Computed values

Q: What does rMS-RPBEl give for monoclinic ordered PtS1.5Te0.5 (space group C2/m, monoclinic) (remark: doubtful: it includes the strain energy of another functional's geometry)?
A: The energy relative to the Pm order is -22.63 meV/atom.

Q: What does MS0 give for monoclinic In4N3P (space group Cm, monoclinic)?
A: The energy relative to the Pm order is -2.813 meV/atom.

Q: What does Hartree-Fock give for orthorhombic ordered Cs2PdTe1.5Se0.5 (space group Cmc21, orthorhombic) (Cm order with 50% unlike pairs) (remark: doubtful: it includes the strain energy of another functional's geometry)?
A: The energy relative to the Pm order is 3.663 meV/atom.

Task: estimate the LAK result for HfWO5 (space group C2/m) (Cm order with 86% unlike pairs) (remark: doubtful: it includes the strain energy of another functional's geometry).
Answer: energy relative to the Pm order -86.59 meV/atom